{"formula": "ordered AlAs0.5Sb0.5", "sg": "Cm", "xc": "mBJ", "hole mass (harmonic mean over directions) [m_e]": 0.276}
{"formula": "WNbCSi", "sg": "R3m", "xc": "PBE", "density of states within about 0.2 eV of the Fermi level [states/eV per atom]": 0.789, "mean Fermi velocity [10⁵ m/s]": 3.927}
{"formula": "Co3TlN", "sg": "Pm-3m", "xc": "PET-OMat-S (machine-learned potential)", "volume [Å³ per atom]": 11.8}
{"formula": "Ni-Cu compound NiCu", "sg": "Cmmm", "xc": "rev-vdW-DF2", "remark": "doubtful", "density of states within about 0.2 eV of the Fermi level [states/eV per atom]": 0.897}
{"formula": "HfO2", "sg": "P42/mnm", "case": "on the lattice of VO2", "xc": "r²SCAN", "lowest optical phonon at the zone centre (negative if imaginary) [cm⁻¹]": -283.5}
{"formula": "magnesium zinc iridium oxide MgZnIr4O8", "sg": "F-43m", "xc": "HSE06@PBE", "theoretical smallest direct gap [eV]": 2.298}
{"formula": "PbSiCSn", "sg": "R3m", "xc": "r2SCAN+rVV10", "lattice constant a [Å]": 3.176, "lattice constant c [Å]": 27.32, "density [g/cm³]": 7.639, "mean distance to the nearest neighbour [Å]": 2.229, "shortest distance from C to its first shell of neighbours [Å]": 1.904, "longest distance from C to its first shell of neighbours [Å]": 1.904}
{"formula": "CaCdGeSe3", "sg": "P-6", "xc": "LDA", "remark": "doubtful: it includes the strain energy of another functional's geometry", "energy of formation [eV per atom]": -0.61}
{"formula": "ZnCuSi", "sg": "P-62m", "case": "on the lattice of ScCuSi", "xc": "WC", "density of states within about 0.2 eV of the Fermi level [states/eV per atom]": 0.414}
{"formula": "scandium gallium indium nitride ScGaIn2N4", "sg": "P-42m", "xc": "PET-OMat-S (machine-learned potential)", "volume [Å³ per atom]": 14.6}
{"formula": "ordered Ge0.5Si0.5", "sg": "Fm-3m", "xc": "PBEsol", "elastic constant C44 [GPa]": 13.20, "Poisson's ratio (Hill average)": 0.358, "longitudinal speed of sound in a polycrystal [km/s]": 5.211, "transverse speed of sound in a polycrystal [km/s]": 2.449, "elastic Debye temperature [K]": 316.9}
{"formula": "HfTiSiGe", "sg": "Pmm2", "case": "pressure: 2 GPa", "xc": "SCAN", "density of states within about 0.2 eV of the Fermi level [states/eV per atom]": 0.461}
{"formula": "TiScO3", "sg": "R3c", "xc": "SevenNet-l3i5 (machine-learned potential)", "volume [Å³ per atom]": 11.3}
{"formula": "PbZrO2Se", "sg": "P4mm", "xc": "LDA", "mean electron mass [electron masses]": 0.61}
{"formula": "CuTi", "sg": "Pm-3m", "case": "on the lattice of CuZr", "xc": "PBEsol", "mean distance to the nearest neighbour [Å]": 2.793, "mean distance from the Ti site to its 8 nearest neighbours [Å]": 2.793}
{"formula": "WMoS3Se", "sg": "Cm", "xc": "PBE", "hole mass (harmonic mean over directions) [m_e]": 0.783}